With GGA-PBEsol, we obtain for the (001) surface of Au3In (Pmmn) a vacuum work function of 4.94 eV.
Calculations on the (201) surface of Tm2CdGe2 (P4/mbm) with r²SCAN yield a vacuum work function of 3.89 eV.